First-principles data

rMS-RPBEl predicts that Sn2Pb3STe4 (C2/m, #12) (remark: doubtful: it includes the strain energy of another functional's geometry) has a formation energy of -0.3 eV per atom.

DFT-PBEsol predicts that BaMg2Cd3 (P4/mmm, #123) has a formation energy of -0.2 eV per atom.

DFT (LDA) gives Ca3Y2MoO9 (P-3m1, #164) (remark: doubtful: it includes the strain energy of another functional's geometry) a formation energy of -3.2 eV per atom.

WC predicts that Na2LaScTe4 (P2/m, #10) (remark: doubtful: it includes the strain energy of another functional's geometry) has a formation energy of -1.3 eV per atom.

PET-OMAD-S (machine-learned potential) gives La2Au3AlSn4 (P-4m2, #115) a formation energy of -0.6 eV per atom.

PET-MAD-S 1.6 (machine-learned potential) gives YPd2Pb2 (I4/mmm, #139) (remark: doubtful: it relaxed to a cell whose proportions differ from the given one's by over 8%) a formation energy of -0.4 eV per atom.

hybrid DFT (HSE06) gives Pt2In (P6_3/mmc, #194) a formation energy of -0.5 eV per atom.

DFT (LDA) predicts that SbSe2 (P-3m1) (remark: doubtful: it includes the strain energy of another functional's geometry) has a formation energy of -0.1 eV per atom.

MACE-MPA-0 (machine-learned potential) predicts that Ga2AlN2As (Imm2) (remark: doubtful: it relaxed to a cell whose proportions differ from the given one's by over 8%) has a formation energy of -0.5 eV per atom.

DFT (LDA) predicts that foordite (tin niobate) has a formation energy of -2.8 eV per atom.

RPA@r2SCAN predicts that Zr2TaSb (P4/mmm, #123) has a formation energy of -0.4 eV per atom.

optPBE-vdW gives K2CaTiSe4 (P2/m) a formation energy of -1.4 eV per atom.

OFR2 gives Ag4SnSb (P4mm, #99) a formation energy of 0.0 eV per atom.

DFT (LDA) gives Ti3Ga (I4/mmm, #139) (remark: doubtful: it includes the strain energy of another functional's geometry) a formation energy of -0.4 eV per atom.

MACE-MPA-0 (machine-learned potential) gives Ca2LiGa3Al4 (P-4m2, #115) a formation energy of -0.3 eV per atom.

DFT (LDA) gives Y2Rh6Al3B (P-6m2) (remark: doubtful: it includes the strain energy of another functional's geometry) a formation energy of -0.8 eV per atom.

DFT-PBEsol gives Ti2Ru8Zn3InGa2 (I4/mmm, #139) a formation energy of -0.2 eV per atom.

PET-MAD-S 1.6 (machine-learned potential) predicts that InNbCl5 (Imma, #74) has a formation energy of -1.3 eV per atom.

rVV10 predicts that Nb2Re2S7Te (Pm, #6) has a formation energy of -0.9 eV per atom.

DFT-PBEsol predicts that CoPt3Cu4 (C2/m, #12) has a formation energy of -0.1 eV per atom.

hybrid DFT (HSE06) gives BaAg2AlSe4 (I222, #23) (remark: doubtful: it includes the strain energy of another functional's geometry) a formation energy of -1.0 eV per atom.

hybrid DFT (HSE06) predicts that Ir2Co8Ni (C2/m, #12) (remark: doubtful: it includes the strain energy of another functional's geometry) has a formation energy of -0.1 eV per atom.

SOGGA gives Y4CuAg2In (R-3m, #166) a formation energy of -0.3 eV per atom.

RPA@r2SCAN predicts that V3Rh2Pt (P4/mmm) has a formation energy of -0.5 eV per atom.

r2SCAN+rVV10 predicts that Ge2SnS3Se3 (P3m1, #156) has a formation energy of -0.3 eV per atom.

DFT-PBEsol predicts that Ti2RuNi2Si5 (I4mm, #107) (ordered I4mm structure with 69% unlike-atom pairs) has a formation energy of -0.5 eV per atom.

DFT (r2SCAN) predicts that ordered Sn0.8Ge0.2Te (I4, #79) has a formation energy of -0.2 eV per atom.

PET-OMat-S (machine-learned potential) gives Li2GaMnSe4 (P2/m, #10) a formation energy of -0.7 eV per atom.

RPA@r2SCAN predicts that TiSiC2 (P-4m2) has a formation energy of -0.1 eV per atom.

hybrid DFT (HSE06) predicts that BaZnSi (P6_3/mmc, #194) (remark: doubtful: it includes the strain energy of another functional's geometry) has a formation energy of -0.4 eV per atom.

DFT-PBEsol gives Ta2CrRu (P4/mmm) a formation energy of -0.3 eV per atom.

DFT-PBEsol gives CsCdGaP2 (C2/m, #12) a formation energy of -0.3 eV per atom.